Calculated properties

rhombohedral SrMgPd2 (space group R-3m, #166) was studied in BLYP, where its formation energy per atom equals -0.78 eV/atom.
Within DFT-LDA, tetragonal NaHgSbS4 (space group I-4, #82) is found to have a V/N of 26.5 Å3/atom.